[r²SCAN] SiO₂ on Si₀.₇₅Ge₀.₂₅(110) with the in-plane lattice parameter of the Si₀.₇₅Ge₀.₂₅ fixed to that of Si, Si dangling bond (backed by three Si, a centre of the Pb family) with added H near the interface, 1.0 Å into the Si0.75Ge0.25 from interface 1 (remark: one site in one model; a lower structure may be missing; the same calculation in HSE06 missed its lab check): binding energy (positive if bound) relative to interstitial H 9.5 Å into the Si0.75Ge0.25 (Fermi level at the VBM of Si0.75Ge0.25) = 2.38 eV, binding energy (positive if bound) relative to interstitial H 9.5 Å into the Si0.75Ge0.25 (Fermi level at mid-gap of Si0.75Ge0.25) = 2.65 eV, binding energy (positive if bound) relative to interstitial H 9.5 Å into the Si0.75Ge0.25 (Fermi level at the CBM of Si0.75Ge0.25) = 2.24 eV